a model fitted to full electron-phonon transport (PBEsol, on bands fitted to HSE06's) gives HgCd2S3 (Imm2) a best power factor with electrons, as a mean over directions, by a model fitted to full matrix elements of 4.6 μW/(cm K²).